| Crystal | Space group | System | Functional | Remark | Result |
|---|---|---|---|---|---|
| trigonal InBiNF | P3m1 | - | DFT-LDA | - | density of states within about 0.2 eV of the Fermi level 0.180 states/eV per atom; mean Fermi velocity 10.26 10⁵ m/s |
| Ga2Te2ClI | - | sheet, +0.75% biaxial strain in its plane | rSCAN | - | calculated smallest direct gap 2.181 eV |
| orthorhombic LaPtInSi₂ | Pmm2 | +2% uniaxial strain along [100] | r²SCAN | - | density of states at the Fermi level 0.352 states/eV per atom |
| orthorhombic AlB₇As₈ | Imm2 | - | PET-OMat-S+D3(BJ) (machine-learned potential) | - | lowest optical phonon at the zone centre (negative if imaginary) -235.7 cm⁻¹ |
| tetragonal ordered In₀.₂₅Sc₀.₅Al₀.₂₅N | P-4m2 | - | GGA-PBE | doubtful | hole mass (harmonic mean over directions) 6.748 m_e |
| rhombohedral Bi₂OSeTe | R3m | - | DFT-LDA | - | mean electron mass 0.20 electron masses |
| rhombohedral Sr₂YRuO₆ | R-3 | - | GGA-PBE | - | energy of formation -2.47 eV per atom |
| tetragonal LaRh₂B₂C | I4/mmm | on the lattice of LaNi2B2C | WC | - | density of states within about 0.2 eV of the Fermi level 0.335 states/eV per atom |
| monoclinic ordered Hf₀.₅Ti₀.₅Si₀.₅Ge₀.₅ | Pm | - | SevenNet-0 (machine-learned potential) | - | energy of formation -0.72 eV per atom |
| rhombohedral MgAl₂N₂ | R-3m | - | MACE-MPA-0 (machine-learned potential) | - | energy of formation -0.96 eV per atom |
| trigonal Cu₂CdSnO₄ | P-3m1 | - | r²SCAN | - | density of states within about 0.4 eV of the Fermi level 0.353 states/eV per atom; spin polarisation near the Fermi level -39.97 %; largest spin moment on one atom 0.185 μB |
| hexagonal AsNbSe₂Te₂ | P-6m2 | - | PW91 | - | density of states within about 0.2 eV of the Fermi level 0.716 states/eV per atom |
| tetragonal ordered AgAl₀.₅Ga₀.₅Se₂ | I-4 | - | PBEsol+D3(BJ) | - | lowest optical phonon at the zone centre (negative if imaginary) 13.44 cm⁻¹ |
| monoclinic ordered Ga₀.₅Al₀.₅BN₂ | Cm | +1.5% uniaxial strain along [001] | GGA-PBEsol | - | volume 8.3 Å³ per atom |
| hexagonal WReS₄ | P-6m2 | - | rev-vdW-DF2 | - | density of states within about 0.2 eV of the Fermi level 0.547 states/eV per atom; spin polarisation near the Fermi level 15.14 %; largest spin moment on one atom 0.396 μB |
| rhombohedral InGaO₃ | R3c | -3% biaxial strain in the (0001) plane | GGA-PBEsol | - | static permittivity 13.2 |
| cubic ordered BaZr₀.₅Ti₀.₅O₃ | Fm-3m | - | r²SCAN | doubtful: it includes the strain energy of another functional's geometry | energy relative to the Pmm2 structure -9.60 meV/atom |
| orthorhombic GaAl₂Sb₃ | Imm2 | +2% uniaxial strain along [010] | GGA-PBE | - | mean electron mass 0.04 electron masses |
| Y3BiO4Se2 | Amm2 | +1% biaxial strain in the (010) plane | r²SCAN | - | lattice constant a 5.479 Å; lattice constant b 5.400 Å; lattice constant c 12.23 Å; density 6.405 g/cm³; mean distance to the nearest neighbour 2.439 Å; shortest distance from Y to its first shell of neighbours 2.230 Å |
| W3Ta3Co7 | R3m | - | PET-OMat-S (machine-learned potential) | - | energy of formation -0.15 eV per atom |
| Ruddlesden-Popper Ba2ZrO4 | I4/mmm | -3% uniaxial strain along [110] | GGA-PBE | - | mean transverse strain 0.878 % |
| monoclinic Ge₄Si₅C₅ | Cm | -1.2% uniaxial strain along [100] | r²SCAN | - | volume 13.6 Å³ per atom |
| ScAl2BSb4 | P3m1 | - | GGA-PBE | - | lattice constant a 4.215 Å; lattice constant c 14.79 Å; density 4.354 g/cm³; mean distance to the nearest neighbour 2.566 Å |
| orthorhombic MnPbBi | Fddd | - | GGA-PBE | - | lattice constant a 5.747 Å; lattice constant b 10.03 Å; lattice constant c 20.28 Å |